OH-passivated Si(111) with one OH per outermost Si atom, etch step (*Si)3Si(OH) + H2O(g) + H2O(g) → (*Si)2Si(OH)2 + *SiH + H2O(g) (H2O breaking the Si-Si back bond, with a second H2O as the proton's relay), simulation cell of 1.15 nm² | HSE06-D3(BJ)//r²SCAN+rVV10 (remark: its k-points omit Γ, so the gap may be too wide; the saddle covers only a later part of the step) | calculated energy gap Eg of the thin slab with its surface states at the transition state: 1.67 eV